{"compound": "InGaZnO4 in a low-density amorphous state at 4.75 g/cm³", "system": "O atom (bonded to 1 In, 1 Ga and 1 Zn; 3.68 Å from the defect) at interstitial H (charge -1; as H on metal; nearest metals Zn at 1.7 Å, In at 2.2 Å, In at 2.2 Å, Ga at 2.9 Å and In at 3.3 Å)", "method": "r2SCAN", "remark": "such values missed their lab check; a learned potential made the glass; usually not the lowest form at this charge; includes a lasting rearrangement of the glass", "¹⁷O quadrupolar coupling constant C_Q [MHz]": 5.70, "EFG asymmetry parameter η": 0.49}
{"compound": "amorphous mixed oxide of indium, gallium and zinc in the atomic proportions 1:3:2", "system": "O atom (bonded to 2 Ga and 1 Zn; to 3 Ga without the defect; 1.59 Å from the defect) at an O vacancy holding one H (charge +1; as H on metal; the missing O was bonded to 2 Ga and 1 Zn; nearest metals Ga at 1.7 Å, Zn at 1.9 Å, Ga at 2.1 Å, Ga at 2.9 Å and In at 3.5 Å)", "method": "LAK on r²SCAN geometries", "remark": "such values missed their lab check; a learned potential made the glass", "¹⁷O quadrupolar coupling constant C_Q [MHz]": 4.68}
{"compound": "amorphous mixed oxide of indium, gallium and zinc in the atomic proportions 1:2:1", "system": "O atom (bonded to 2 In and 1 Ga; 3.99 Å from the defect) at an O vacancy (charge 0; the missing O was bonded to 1 In and 2 Ga; nearest metals In at 1.6 Å, Ga at 1.7 Å, Ga at 2.9 Å, In at 3.1 Å and Zn at 3.4 Å)", "method": "HSE06 on r²SCAN geometries", "remark": "such values missed their lab check; a learned potential made the glass; includes a lasting rearrangement of the glass; the sign means little, as η is near 1", "¹⁷O quadrupolar coupling constant C_Q [MHz]": 5.57}
{"compound": "amorphous mixed oxide of indium, gallium and zinc in the atomic proportions 1:1:2", "system": "O atom (bonded to 2 Ga and 1 Zn; 3.86 Å from the defect) at interstitial H (charge -1; as a hydroxyl; nearest metals Zn at 2.4 Å, Zn at 2.5 Å, In at 2.7 Å, Zn at 2.8 Å and Zn at 3.3 Å)", "method": "LAK on r²SCAN geometries", "remark": "such values missed their lab check; a learned potential made the glass; metals trap two of the electrons, and in HSE06 such forms are almost never as stable as charge +1; includes a lasting rearrangement of the glass", "¹⁷O quadrupolar coupling constant C_Q [MHz]": 5.08}
{"compound": "amorphous mixed oxide of indium, gallium and zinc in the atomic proportions 1:1:4", "system": "O atom (bonded to 2 In and 2 Zn; 3.74 Å from the defect) at interstitial H (charge +1; as a hydroxyl; nearest metals Ga at 2.5 Å, Zn at 2.5 Å, Zn at 2.6 Å, Zn at 2.7 Å and In at 2.8 Å)", "method": "LAK on r²SCAN geometries", "remark": "such values missed their lab check; a learned potential made the glass", "¹⁷O quadrupolar coupling constant C_Q [MHz]": 2.54}
{"compound": "amorphous ternary oxide containing indium and zinc in a mole ratio of 2 to 1", "system": "O atom (bonded to 3 In and 1 Zn; 3.89 Å from the defect) at interstitial H (charge -1; as H on metal; nearest metals Zn at 1.7 Å, In at 2.0 Å, Zn at 2.7 Å, In at 2.8 Å and In at 3.2 Å)", "method": "HSE06 on r²SCAN geometries", "remark": "such values missed their lab check; a learned potential made the glass; usually not the lowest form at this charge", "¹⁷O quadrupolar coupling constant C_Q [MHz]": 3.39}
{"compound": "amorphous In-Ga-Zn oxide (In:Ga:Zn = 5:1:6)", "system": "O atom (bonded to 1 In and 3 Zn; 3.83 Å from the defect) at interstitial H (charge +1; as a hydroxyl; nearest metals Zn at 2.6 Å, In at 2.7 Å, In at 2.7 Å, In at 2.9 Å and Zn at 2.9 Å)", "method": "r2SCAN", "remark": "such values missed their lab check; a learned potential made the glass", "¹⁷O quadrupolar coupling constant C_Q [MHz]": 3.71, "EFG asymmetry parameter η": 0.59}
{"compound": "amorphous mixed oxide of indium, gallium and zinc in the atomic proportions 3:1:2", "system": "O atom (bonded to 1 In, 1 Ga and 1 Zn at 1.92 to 2.05 Å), quenched sample no. 5, free of defects", "method": "LAK on r²SCAN geometries", "remark": "such values missed their lab check; a learned potential made the glass", "¹⁷O quadrupolar coupling constant C_Q [MHz]": 4.19}